Simulation summary

Crystal, System, Method, Result
gas-phase reaction SiH3Ph → SiH3 + Ph, -, PBE0-D3(BJ), reactant Si-C distance to the leaving group 1.867 angstrom; Σ(Wiberg-Mayer bond orders) to the leaving ligand 0.92; relaxed bond stiffness (inverse compliance) of the bond being cleaved 300 N/m; Bader fragment charge of the leaving ligand before dissociation -0.71 e; electronic dissociation energy to frozen fragments 419 kJ/mol
"NH₃ on unpassivated, bare W(110)", molecularly adsorbed at 0.88 per nm², RPBE, shortest adsorbate–surface N–W distance 2.33 angstrom